Computed values

Crystal & Symmetry & Case & Method & Remark & Result \\
\hline
Nb$_{2}$WMo$_{2}$ & C2/m, no. 12 & - & PBEsol & - & mean atomic volume 16.2 Å3/atom \\
GeZrO$_{4}$ & P-4m2, no. 115 & - & PBEsol & doubtful & ⟨ε$_{∞}$⟩ 6.072; directionally averaged long-wavelength refractive index 2.464 \\
WReS$_{4}$ & - & two-dimensional (2D) nanosheet & PBEsol & - & near-Fermi-level density of states (DOS, window half-width ≈ 0.2 eV) 0.534 states/eV per atom \\
BiSb3Se2Te4 & - & sheet, +0.5% biaxial strain in its plane & HSE06@PBE & - & EA 4.36 eV \\
Ti$_{5}$SnN$_{6}$ & C2/m, no. 12 & - & PBE & without LO-TO splitting & highest Γ-point phonon frequency 571 cm⁻¹ \\
BaAlBO$_{3}$F$_{2}$ & P-62c, no. 190 & - & SevenNet-0 (machine-learned potential) & - & formation energy from the elements -3.21 eV atom⁻¹ \\
Hf$_{2}$ZrSi$_{3}$O$_{12}$ & P1, no. 1 & - & SevenNet-l3i5+D3(BJ) (machine-learned potential) & - & mean atomic volume 16.7 Å3/atom \\
ZrAu$_{2}$ & I4/mmm, no. 139 & - & PBE & - & mean atomic volume 19.1 Å3/atom \\